Calculated properties

DFT (r2SCAN) gives a (0 0 1) slab of Ba$_{3}$Sc$_{2}$Te$_{2}$O$_{12}$ (P$\bar{4}$m2) a valence band maximum below the vacuum level of 5.53 eV.
r²SCAN+rVV10 gives a (0 1 0) slab of Ag$_{2}$ZnSiSe$_{4}$ (Pc) a valence band maximum below the vacuum level of 5.87 eV.
DFT (r2SCAN) gives a (0 0 1) slab of MgCd$_{4}$O$_{5}$ (I4/m) a valence band maximum below the vacuum level of 4.94 eV.
r²SCAN+rVV10 gives the (100) surface of As2SeS2 (C2/m) a valence band maximum below the vacuum level of 5.54 eV.
r²SCAN+rVV10 predicts that a (1 0 2) slab of Cd$_{4}$Te$_{3}$S (I$\bar{4}$2m) has a valence band maximum below the vacuum level of 5.65 eV.
DFT (r2SCAN) predicts that a (3$\bar{2}$$\bar{1}$2) slab of NaSr$_{6}$O$_{6}$F (R$\bar{3}$) has a valence band maximum below the vacuum level of 3.71 eV.
DFT (r2SCAN) predicts that a (1 1 0) slab of SiS$_{2}$ (I$\bar{4}$2d) has a valence band maximum below the vacuum level of 6.57 eV.
DFT (r2SCAN) gives a (0 1 0) slab of Sr$_{4}$AgTa$_{3}$O$_{12}$ (P2$_{1}$/c) a valence band maximum below the vacuum level of 2.65 eV.